| Crystal | Space group | System | Method | Remark | Result |
|---|---|---|---|---|---|
| TaNiAs | Pnma, No. 62 | conduction electrons | r²SCAN with spin–orbit coupling | The undoped crystal's own electrons and holes change the coefficient by 10 μV/K or more up to 10²⁰ per cm³ at 300 K, up to 10²¹ at 600 K and up to 10²¹ at 900 K, and the second set's often at heavier doping and lower temperature too. Those values, of which some even have their sign reversed, hang on the overlap, and on giving electrons and holes the same relaxation time. r2SCAN can close a real gap. HSE06 gives these bands no gap | Seebeck coefficient at 300 K (doping 1e+18 per cm³) 32 μV/K; Seebeck coefficient at 300 K (doping 1e+19 per cm³) 30 μV/K; Seebeck coefficient at 300 K (doping 1e+20 per cm³) 16 μV/K; Seebeck coefficient at 300 K (doping 1e+21 per cm³) -48 μV/K |
| zirconium monochloride | R-3m, No. 166 | conduction electrons | r²SCAN with spin–orbit coupling | The undoped crystal's own electrons and holes change the coefficient by 10 μV/K or more up to 10²¹ per cm³ at 300 K, up to 10²¹ at 600 K and up to 10²¹ at 900 K, and the second set's often at heavier doping and lower temperature too. Those values hang on the overlap, and on giving electrons and holes the same relaxation time. r2SCAN can close a real gap. HSE06 gives these bands no gap | highest power factor over relaxation time (300 K) 6.4 ×10¹⁰ W/(m K² s); highest power factor over relaxation time (600 K) 18 ×10¹⁰ W/(m K² s); highest power factor over relaxation time (900 K) 26 ×10¹⁰ W/(m K² s) |
| SnVO(PO4) | P-1, No. 2 | - | r²SCAN+U and HSE06 | - | highest polar longitudinal frequency 1151 cm-1 |
| Sr2Fe3O3Se2 | Pbam, No. 55 | at 300 K | r²SCAN | - | frequency below which heat is carried in 100 nm grains (50%) 76 cm-1; frequency below which heat is carried in 100 nm grains (90%) 232 cm-1 |
| Rb2Sn(IO3)6 | R-3, No. 148 | at 600 K | r²SCAN | - | frequency below which heat is carried in 100 nm grains (50%) 37 cm-1; frequency below which heat is carried in 100 nm grains (90%) 208 cm-1 |
| Bi4MgO9 | P2/c, No. 13 | - | r²SCAN | - | static dielectric constant 22.1 |
| SrCu2Ge2 | I4/mmm, No. 139 | - | r²SCAN | - | rms displacement along one axis at 298 K (Sr) 0.083 Å; rms displacement along one axis at 298 K (Cu) 0.108 Å; rms displacement along one axis at 298 K (Ge) 0.090 Å |
| FeVSe4 | Cm, No. 8 | - | r²SCAN+rVV10 | - | formation energy -0.55 eV/atom |